Simulation summary

CCSD(T)//ωB97X-D3(BJ) predicts that the gas-phase dissociation SiH3(NEtMe) → SiH3 + NEtMe (remark: not checked against measurements) has a bond cleavage energy at 0 K of 3.81 eV.

CCSD(T)//ωB97X-D3(BJ) gives the gas-phase dissociation AlH2(NHtBu) → AlH2 + NHtBu (remark: not checked against measurements) a bond cleavage energy at 0 K of 4.42 eV.

B2GP-PLYP-D3(BJ)//ωB97X-D3(BJ) gives the gas-phase dissociation TiCpCl → TiCl + Cp (remark: not checked against measurements) a bond cleavage energy at 0 K of 4.71 eV.

ωB97M-V//ωB97X-D3(BJ) gives the gas-phase dissociation MgH(iPr) → MgH + iPr (remark: not checked against measurements) a bond cleavage energy at 0 K of 2.22 eV.